Computed values

At the r2SCAN+U level, LaTi6O12 (space group Cm, no. 8) shows a closest Ti–O contact distance of 1.83 angstrom and a closest La–O contact distance of 2.45 angstrom.
According to DFT-r2SCAN, ScMg7 (space group I4/mmm, no. 139) has a smallest magnesium–magnesium separation d_min of 3.11 angstrom and a closest Sc–Mg contact distance of 3.19 angstrom.
At the DFT-r2SCAN level, Cr5Se8 (space group C2/m, no. 12) shows a closest Cr–Se contact distance of 2.46 angstrom.
According to DFT-r2SCAN, LaBi3O4Cl4 (space group Amm2, no. 38) has a closest Bi–O contact distance of 2.24 angstrom, a closest La–O contact distance of 2.44 angstrom, a closest La–Cl contact distance of 2.99 angstrom and a closest Bi–Cl contact distance of 3.08 angstrom.
At the DFT-r2SCAN level, LaAgZn (space group Imm2, no. 44) shows a closest Ag–Zn contact distance of 2.72 angstrom, a closest La–Zn contact distance of 3.20 angstrom and a closest La–Ag contact distance of 3.23 angstrom.
At the DFT-r2SCAN level, CaLaPt2Zn4 (space group Amm2, no. 38) shows a closest Pt–Zn contact distance of 2.61 angstrom, a closest La–Pt contact distance of 2.85 angstrom and a closest Ca–Pt contact distance of 2.86 angstrom.
According to DFT-r2SCAN, La2ScIn (space group I4/mmm) has a smallest lanthanum–lanthanum separation d_min of 3.39 angstrom and a closest Sc–In contact distance of 3.39 angstrom.
According to DFT-r2SCAN, HfNb5 (space group Cmmm, no. 65) has a smallest niobium–niobium separation d_min of 2.78 angstrom and a closest Hf–Nb contact distance of 2.92 angstrom.
According to DFT-r2SCAN, Cs2AgCdF6 (space group I4/mmm) has a closest Ag–F contact distance of 2.12 angstrom, a closest Cd–F contact distance of 2.15 angstrom and a closest Cs–F contact distance of 3.11 angstrom.
According to DFT-r2SCAN, CaRu2Ga3 (space group P6/mmm, no. 191) has a closest Ru–Ga contact distance of 2.56 angstrom and a closest Ca–Ru contact distance of 3.16 angstrom.
According to DFT-r2SCAN, TaV5Pt2 (space group P-4m2, no. 115) has a smallest vanadium–vanadium separation d_min of 2.42 angstrom, a closest Ta–V contact distance of 2.46 angstrom and a closest V–Pt contact distance of 2.70 angstrom.
According to DFT-r2SCAN, Ag5S2F2 (space group C2/m, no. 12) has a closest Ag–F contact distance of 2.22 angstrom and a closest Ag–S contact distance of 2.41 angstrom.
At the r2SCAN+U+rVV10 level, CsYCuBr6 (space group P1, no. 1) shows a closest Cu–Br contact distance of 2.45 angstrom, a closest Y–Br contact distance of 2.68 angstrom and a closest Cs–Br contact distance of 3.64 angstrom.
At the DFT-r2SCAN level, Rb2PtC2 (space group P-3m1, no. 164) shows a smallest carbon–carbon separation d_min of 1.27 angstrom, a closest Pt–C contact distance of 1.97 angstrom and a closest Rb–C contact distance of 3.16 angstrom.
According to DFT-r2SCAN, Ti5Ge3N (space group P63/mcm, no. 193) has a closest Ti–N contact distance of 2.14 angstrom, a closest Ti–Ge contact distance of 2.62 angstrom and a smallest titanium–titanium separation d_min of 2.62 angstrom.
According to r2SCAN+U+rVV10, Rb3FeCl5 (space group I422) has a closest Fe–Cl contact distance of 2.30 angstrom and a closest Rb–Cl contact distance of 3.20 angstrom.
According to DFT-r2SCAN, NbCuGa (space group I4/mmm, no. 139) has a closest Cu–Ga contact distance of 2.48 angstrom and a closest Nb–Ga contact distance of 2.65 angstrom.
According to DFT-r2SCAN, Cu3SiSeS3 (space group Cm, no. 8) has a closest Si–S contact distance of 2.16 angstrom, a closest Cu–S contact distance of 2.26 angstrom and a closest Si–Se contact distance of 2.30 angstrom.
At the r2SCAN+rVV10 level, GeS (germanium monosulfide) (space group R3m, no. 160) shows a closest Ge–S contact distance of 2.51 angstrom.
According to r2SCAN+U, Ba2LaFe3O9 (space group P-3m1) has a closest Fe–O contact distance of 1.93 angstrom, a closest La–O contact distance of 2.69 angstrom and a closest Ba–O contact distance of 2.79 angstrom.
At the r2SCAN+rVV10 level, C13H9N3O5 (space group P21, no. 4) shows a closest H–N contact distance of 1.01 angstrom, a closest C–H contact distance of 1.08 angstrom, a closest O–N contact distance of 1.22 angstrom, a closest C–O contact distance of 1.23 angstrom and a smallest carbon–carbon separation d_min of 1.38 angstrom.
According to DFT-r2SCAN, Zr6Pt7Al16 (space group Fm-3m) has a closest Pt–Al contact distance of 2.52 angstrom and a closest Zr–Al contact distance of 2.91 angstrom.
At the r2SCAN+rVV10 level, Ga2SnBi2 (space group I4/mmm, no. 139) shows a smallest gallium–gallium separation d_min of 2.73 angstrom, a closest Ga–Bi contact distance of 3.16 angstrom and a closest Sn–Bi contact distance of 3.28 angstrom.
According to r2SCAN+rVV10, Cu2RhBr6 (space group C2/m, no. 12) has a closest Cu–Br contact distance of 2.49 angstrom and a closest Rh–Br contact distance of 2.49 angstrom.
According to DFT-r2SCAN, Ni2Pd5Cu (space group I4/mmm, no. 139) has a closest Ni–Pd contact distance of 2.62 angstrom, a closest Pd–Cu contact distance of 2.62 angstrom and a smallest palladium–palladium separation d_min of 2.62 angstrom.
At the DFT-r2SCAN level, VNi6Ir (space group Amm2, no. 38) shows a smallest nickel–nickel separation d_min of 2.46 angstrom and a closest V–Ir contact distance of 2.47 angstrom.
At the r2SCAN+U level, CsMnNpCl6 (space group Imma, no. 74) shows a closest Mn–Cl contact distance of 2.42 angstrom, a closest Np–Cl contact distance of 2.75 angstrom and a closest Cs–Cl contact distance of 3.43 angstrom.
According to DFT-r2SCAN, CaPdP (space group P-6m2, no. 187) has a closest Pd–P contact distance of 2.35 angstrom, a closest Ca–P contact distance of 3.13 angstrom and a closest Ca–Pd contact distance of 3.13 angstrom.
According to r2SCAN+rVV10, BaPtAuBi2 (space group P21/m, no. 11) has a closest Pt–Bi contact distance of 2.72 angstrom, a closest Au–Bi contact distance of 2.90 angstrom and a closest Ba–Au contact distance of 3.43 angstrom.
At the r2SCAN+rVV10 level, Tl2InSe3 (space group C2/c, no. 15) shows a closest In–Se contact distance of 2.68 angstrom and a closest Tl–Se contact distance of 2.98 angstrom.
At the r2SCAN+U level, BiCoSnO5 (space group C2/c, no. 15) shows a closest Co–O contact distance of 1.84 angstrom, a closest Sn–O contact distance of 2.01 angstrom and a closest Bi–O contact distance of 2.24 angstrom.
At the DFT-r2SCAN level, YIr2Zn3 (space group P6/mmm, no. 191) shows a closest Ir–Zn contact distance of 2.53 angstrom and a closest Y–Ir contact distance of 2.98 angstrom.